Computed values

| crystal | space group | method | remark | result |
|---|---|---|---|---|
| SrAuGe | P63/mmc | r2SCAN | - | intraband plasma frequency 4.50 eV; root mean square (RMS) electron velocity on the Fermi surface 6.37 ×10⁵ m/s; ρ0λ product 18.1 ×10⁻¹⁶ Ω m²; ωp,min 2.22 eV; plasma frequency along the direction where it is highest 5.28 eV; ρ × λ (best axis) 14.0 ×10⁻¹⁶ Ω m² |
| V6CrGa | Amm2, No. 38 | r2SCAN+SOC | - | mL(Cr) with spins along the c direction -0.008 μ_B; orbital magnetic moment of chromium with spins along the b axis -0.007 μ_B |
| Hg2GaCl | P21/m, No. 11 | r2SCAN+rVV10 | - | g(EF) 0.11 per eV per atom |
| C16H16CuN2O5 | P-1 | r2SCAN+rVV10 | - | distance to the convex hull 183 meV atom⁻¹; crystal binding energy relative to isolated atoms 5.01 eV atom⁻¹; density 1.69 g/cm³ |
| Sr2Rh3Zn | R-3m | r2SCAN | - | number of electrons in occupied 4d states per Rh atom 8.7; occupied Rh 4d band centre relative to EF -1.73 eV; number of electrons in occupied 3d states per Zn atom 10; occupied Zn 3d band centre relative to EF -7.05 eV |
| Zr3TaSe8 | R-3m, No. 166 | r2SCAN+rVV10 | - | g(EF) 0.34 per eV per atom |
| Ti2Pt2GaSb | I-42d, No. 122 | r2SCAN | - | volume 19 Å³/atom |
| Hf2RhGa2 | C2/m, No. 12 | r2SCAN | - | mean Bader basin volume V_Bader of Hf 15.1 Å3; mean Bader basin volume V_Bader of Rh 21.1 Å3; mean Bader basin volume V_Bader of Ga 18.3 Å3 |
| Mn2Pt6B | Fm-3m, No. 225 | r2SCAN | - | g(EF) 0.41 per eV per atom |
| CaBi3O(PO4)3 | P21/m | r2SCAN | - | Bader partial charge averaged over Ca sites 1.71 e; Bader partial charge averaged over Bi sites 2.08 e; Bader partial charge averaged over P sites 3.86 e; Bader partial charge averaged over O sites -1.50 e |
| Ag5Ga3 | Pmm2, No. 25 | r2SCAN | - | volume 17 Å³/atom |
| CoNiPd4 | Cmmm, No. 65 | r2SCAN | - | real part of the dielectric function at 633 nm -14; ε″(633 nm) 23 |
| NiRhO2 | R-3m, No. 166 | r2SCAN+U | metallic, and in good metals electrons carry most of the heat | B/G 2.08; longitudinal sound velocity vL 6.17 km/s; shear-wave speed cs 3.34 km/s; Debye-averaged speed of sound 3.73 km/s; TD 503 K; minimum lattice thermal conductivity 1.5 W m-1 K-1 |
| VZn | Cmme, No. 67 | r2SCAN | metallic, and in good metals electrons carry most of the heat | B/G 2.16; longitudinal sound velocity vL 5.73 km/s; shear-wave speed cs 3.06 km/s; Debye-averaged speed of sound 3.42 km/s; TD 428 K; minimum lattice thermal conductivity 1.2 W m-1 K-1 |
| SrIr2As2 | I4/mmm, No. 139 | r2SCAN | - | absorptive part of the interband relative permittivity at 0.5 eV 6.4; absorptive part of the interband relative permittivity at 0.75 eV 11; absorptive part of the interband relative permittivity at 1 eV 11; absorptive part of the interband relative permittivity at 1.25 eV 12; absorptive part of the interband relative permittivity at 1.5 eV 12; absorptive part of the interband relative permittivity at 2 eV 12 |
| BaMn(BO3)2 | R-3, No. 148 | r2SCAN+U | - | B/G 2.36; longitudinal sound velocity vL 6.44 km/s; shear-wave speed cs 3.35 km/s; Debye-averaged speed of sound 3.75 km/s; TD 490 K; minimum lattice thermal conductivity 1.4 W m-1 K-1 |
| Zr6CuTe2 | P-62m, No. 189 | r2SCAN | - | incompressibility 118 GPa |
| BaLaGaO4 | P21/m | r2SCAN shifted to the HSE06 gap | - | direct absorption edge (α = 1 μm⁻¹) 5.24 eV; computed absorption onset energy minus bandgap 0.05 eV; direct absorption edge (α = 10 μm⁻¹) 6.09 eV; direct absorption coefficient at 589 nm 0.00 per μm; theoretical maximum power conversion efficiency of a 0.5 μm thick solar cell from direct absorption 0.0 % |
| Hf6NbIn5 | Cmmm, No. 65 | r2SCAN | - | mean Bader basin volume V_Bader of Hf 18.4 Å3; mean Bader basin volume V_Bader of Nb 21.3 Å3; mean Bader basin volume V_Bader of In 24.5 Å3 |
| Ca2Ag2Sn | P4/mbm, No. 127 | r2SCAN | - | 3d-projected local density of states at the Fermi level per eV per calcium atom 0.33; 4d-projected local density of states at the Fermi level per eV per silver atom 0.026; 5s-projected local density of states at the Fermi level per eV per tin atom 0.036; 5p-projected local density of states at the Fermi level per eV per tin atom 0.53 |
| KZnInF6 | P-31c, No. 163 | r2SCAN | - | EFG tensor eigenvalue Vzz for F -6.43 ×10²¹ V/m²; F-site field-gradient asymmetry parameter 0.92 |
| LaAg2F11 | Ibam, No. 72 | r2SCAN | - | electron m* (∥ c) 3.8 mₑ; me* along b 6.9 mₑ; conduction-band effective mass along a 9.3 mₑ |
| BaCuSn2 | Cmmm, No. 65 | r2SCAN | - | absorptive part of the interband relative permittivity at 3 eV 12; absorptive part of the interband relative permittivity at 5 eV 6.4 |
| MoPd3 | R-3m, No. 166 | r2SCAN | - | free-carrier plasma energy without interband screening 6.71 eV; unscreened plasma energy (minimum over polarisation directions) 4.97 eV; energy of the lowest plasmon mode 9.15 eV; quasi-static Q_LSPR (−ε1/ε2) at 633 nm 0.42; solar-weighted absorptance of an optically thick sample 27 %; daylight transmittance of a 10 nm film 13 % |